Simulation summary

We ran MACE-MPA-0 (machine-learned potential) on the orthorhombic Cu1 S2 Zn1 (010) surface [Pmc2<sub>1</sub>, No. 26] (13.0 Å thick) and found that its surface energy is 0.39 J/m².